Simulation summary

At the r²SCAN level, chlorine substituted on the Al sublattice at the symmetric (101)[010] tilt grain boundary in θ-CuAl2 (1.08 solute atoms per nm²) (remark: a lower structure of the clean boundary exists) shows a minimum Cl-Al distance of 2.39 Å, a minimum Cl-Cu distance of 2.94 Å and an extra boundary-normal displacement of the grains compared with the clean boundary (positive = expansion) of 0.09 Å.